With harmonic transition-state theory on RPBE//rev-vdW-DF2, we obtain for the reaction CH3OH* → CH3* + OH* on Ru(0001) precovered with 2.9 tmm per nm² (1.02 nm² cell, tmm: trimethylenemethane) (remark: a lower path, on which other bonds change too, may exist; only an estimate, as no saddle converged) a log10(k_1/s⁻¹), forward step, T = 200 °C of -18.2, a log10(k_1/s⁻¹), forward step, T = 300 °C of -13.2, a log10(k_1/s⁻¹), forward step, T = 400 °C of -9.6, a log10 of the reverse rate coefficient in s⁻¹ per surface site at 300 °C, for unit coverages of the reacting species of -5.0 and a base-10 logarithm of the reaction probability per incident gas molecule at 300 °C, if not blocked by the layer of -28.8.
Calculations on the reaction Mo(CH2CHCHCH2)3* → Mo(CH2CHCHCH2)2* + CH2CHCHCH2* on Mo(110) with harmonic transition-state theory on rev-vdW-DF2 (remark: this method missed its lab check on barriers; the barrier may be far too high, as the path may not begin at the reactant's lowest pose; no saddle, as the path falls straight to the products) yield a log10(k_1/s⁻¹), forward step, T = 200 °C of -1.6, a log10(k_1/s⁻¹), forward step, T = 300 °C of 0.9 and a log10(k_1/s⁻¹), forward step, T = 400 °C of 2.7.
Calculations on the β-Mo2N(001) surface reaction MoNF5(ad) + H(ad) → MoNF4(ad) + HF(ad) (Mo/N termination) with harmonic transition-state theory on optB88-vdW//rev-vdW-DF2 (remark: the same calculation in rev-vdW-DF2 missed its lab check on barriers; the program warned about an electronic state; the path's real top is probably higher; only an estimate, as no saddle converged) yield a base-10 logarithm of the per-site forward rate constant in s⁻¹ at 200 °C and unit coverages of -1.9, a base-10 logarithm of the per-site forward rate constant in s⁻¹ at 300 °C and unit coverages of 0.7, a base-10 logarithm of the per-site forward rate constant in s⁻¹ at 400 °C and unit coverages of 2.5 and a log10 of the reverse rate coefficient in s⁻¹ per surface site at 300 °C, for unit coverages of the reacting species of 1.2.
Calculations on the reaction Ru(C6H6)(chd)* → Ru(C6H6)* + chd* on Al-terminated RuAl(100) precovered with 22.3 Ru per nm² (1.61 nm² cell, chd: 1,3-cyclohexadiene) with harmonic transition-state theory on optB88-vdW//rev-vdW-DF2 (remark: the same calculation in rev-vdW-DF2 missed its lab check on clean surfaces' barriers; the surface itself rearranges; an adsorbate's ring lies on the surface, and has nearly left its metal; it may split as it lands; the search may have missed a lower arrangement of the layer; no saddle, and the path may rise further; may be too fast, as any rise to the separated fragments isn't counted) yield a log10(k_1/s⁻¹), forward step, T = 200 °C of -4.6, a log10(k_1/s⁻¹), forward step, T = 300 °C of -1.4 and a log10(k_1/s⁻¹), forward step, T = 400 °C of 0.8.
With harmonic transition-state theory on rev-vdW-DF2, we obtain for the step (CH3)2NNH2* → CH3N(CH2)NH2* + H* on hfac-precovered Ir(111) (1.9 hfac/nm²) (1.61 nm² cell, hfac: hexafluoroacetylacetonate) (remark: this method missed its lab check on clean surfaces' barriers; may be too fast, as any rise to the separated fragments isn't counted) a log10(k_1/s⁻¹), forward step, T = 200 °C of 5.5, a log10(k_1/s⁻¹), forward step, T = 300 °C of 6.8 and a log10(k_1/s⁻¹), forward step, T = 400 °C of 7.7.
Calculations on the decomposition of chemisorbed or physisorbed SiClI3 to surface-bound SiI3 and Cl on Co/Si-terminated CoSi2(110) with harmonic transition-state theory on rev-vdW-DF2 (remark: this method missed its lab check on barriers; a lower path, on which other bonds change too, may exist) yield a log10(k_1/s⁻¹), forward step, T = 200 °C of 8.0, a log10(k_1/s⁻¹), forward step, T = 300 °C of 8.9, a log10(k_1/s⁻¹), forward step, T = 400 °C of 9.5, a log10 of the reverse rate coefficient in s⁻¹ per surface site at 300 °C, for unit coverages of the reacting species of -1.0 and a base-10 logarithm of the reactive sticking coefficient at 300 °C of 0.0.
Calculations on the reaction Ni(tmeda)* → Ni(CH3N(CH3)CH2CHN(CH3)CH3)* + H* on Ni/Si-terminated NiSi(010) (axes b < a < c) (tmeda: tetramethylethylenediamine) with harmonic transition-state theory on rev-vdW-DF2 (remark: this method missed its lab check on barriers; the barrier may be too low, as DFT didn't follow the whole path; the barrier may be far too high, as the path may not begin at the reactant's lowest pose) yield a log10(k_1/s⁻¹), forward step, T = 200 °C of 3.6, a log10(k_1/s⁻¹), forward step, T = 300 °C of 5.7, a log10(k_1/s⁻¹), forward step, T = 400 °C of 7.2 and a log10 of the reverse rate coefficient in s⁻¹ per surface site at 300 °C, for unit coverages of the reacting species of 0.6.
Calculations on the reaction Mo(N(CH3)2)2* → Mo(CH3NCH2)(N(CH3)2)* + H* on Si-terminated Mo5Si3(110) with harmonic transition-state theory on RPBE//rev-vdW-DF2 yield a log10(k_1/s⁻¹), forward step, T = 200 °C of 7.3, a log10(k_1/s⁻¹), forward step, T = 300 °C of 8.3, a log10(k_1/s⁻¹), forward step, T = 400 °C of 9.0 and a log10 of the reverse rate coefficient in s⁻¹ per surface site at 300 °C, for unit coverages of the reacting species of 3.4.
Calculations on HCOOH* → HCO* + OH* on CH2CHCH2/Rh(111) (CH2CHCH2 precoverage = 3.0 nm⁻²) (1.01 nm² of surface per periodic cell) with harmonic transition-state theory on r2SCAN+rVV10//rev-vdW-DF2 (remark: the same calculation in rev-vdW-DF2 missed its lab check on clean surfaces' barriers; the slab's lower magnetic state isn't used) yield a log10(k_1/s⁻¹), forward step, T = 200 °C of 9.7, a log10(k_1/s⁻¹), forward step, T = 300 °C of 10.2 and a log10(k_1/s⁻¹), forward step, T = 400 °C of 10.4.
With harmonic transition-state theory on r2SCAN+rVV10//rev-vdW-DF2, we obtain for the reaction CN* → C* + N* on Si-terminated HfSi(210) (axes b < c < a) (remark: the same calculation in rev-vdW-DF2 missed its lab check on barriers; the surface itself rearranges) a log10(k_1/s⁻¹), forward step, T = 200 °C of 2.9, a log10(k_1/s⁻¹), forward step, T = 300 °C of 4.7, a log10(k_1/s⁻¹), forward step, T = 400 °C of 6.0 and a log10 of the reverse rate coefficient in s⁻¹ per surface site at 300 °C, for unit coverages of the reacting species of 2.9.
Calculations on the elementary step H2O(ads) + I(ads) → HI(ads) + OH(ads) on θ-CuAl2(101) (Al/Cu termination) with harmonic transition-state theory on rev-vdW-DF2 (remark: this method missed its lab check on barriers) yield a base-10 logarithm of the per-site forward rate constant in s⁻¹ at 200 °C and unit coverages of 5.0, a base-10 logarithm of the per-site forward rate constant in s⁻¹ at 300 °C and unit coverages of 6.3, a base-10 logarithm of the per-site forward rate constant in s⁻¹ at 400 °C and unit coverages of 7.2 and a log10 of the reverse rate coefficient in s⁻¹ per surface site at 300 °C, for unit coverages of the reacting species of 11.7.
Calculations on the fragmentation of surface-bound Ni(CH3C(CH2)CH3) into adsorbed atomic nickel and adsorbed CH3C(CH2)CH3 on the aluminum-terminated NiAl(100) facet with harmonic transition-state theory on RPBE//rev-vdW-DF2 (remark: the barrier may be too low, as DFT didn't follow the whole path) yield a log10(k_1/s⁻¹), forward step, T = 200 °C of 2.1, a log10(k_1/s⁻¹), forward step, T = 300 °C of 3.9, a log10(k_1/s⁻¹), forward step, T = 400 °C of 5.2 and a log10 of the reverse rate coefficient in s⁻¹ per surface site at 300 °C, for unit coverages of the reacting species of 4.5.